Calculated properties

crystal  case  functional  remark  result
c-boron nitride  P<sub>B</sub>, defect conc. 1E20/cm³, charge 0  PBEsol (partly with r2SCAN force constants) + T-matrix and Boltzmann transport  the same calculation in r2SCAN missed its lab check; from a small supercell, whose images affect the defect strongly  κ<sub>ph</sub> at T = 200 K 659 W m⁻¹ K⁻¹; κ<sub>ph</sub> at T = 400 K 301 W m⁻¹ K⁻¹; κ<sub>ph</sub> at T = 600 K 249 W m⁻¹ K⁻¹
amorphous multicomponent oxide with In, Ga and Zn cations in a mole ratio of 3:1:1  O atom (bonded to 3 In at 2.10 to 2.14 Å) (the higher in coupling of 2 such), pristine, quenched model 3  LAK on r2SCAN geometries  such values missed their lab check; a learned potential made the glass  C_Q (e²qQ/h) of ¹⁷O 4.79 MHz